TiCoNi2Ge2 (space group P4mm), on the lattice of TiPdNi2Ge2 / PET-OMat-S (machine-learned potential) / K_0 117 GPa
RbCdBiBr6 (space group P312), on the lattice of CsCdBiBr6 / PET-OMAD-S (machine-learned potential) / K_0 9 GPa
AlIn3As2Sb2 (space group No. 25) / r²SCAN / K_0 53 GPa
InNaCs2Br6 (space group No. 225) / BEEF-vdW / K_0 15 GPa
Al8Pt3Pd3 (space group No. 10) / PET-OMat-S (machine-learned potential) / K_0 99 GPa
AuSn (space group No. 166) / r²SCAN / K_0 78 GPa
C7H6N4Te3 (space group No. 2) / PET-MAD-S 1.6+D3(BJ) (machine-learned potential) / K_0 8 GPa
AlKSe2 (space group No. 140) / r²SCAN / K_0 28 GPa
AgPt3Hf4 (space group No. 6) / GGA-PBEsol / K_0 174 GPa
ScSrS2 (space group No. 166) / HSE12s / K_0 79 GPa
AgPdHf (space group No. 107) / r²SCAN / K_0 154 GPa
AgNa2TlO2 (space group No. 139) / GGA-PBEsol / K_0 47 GPa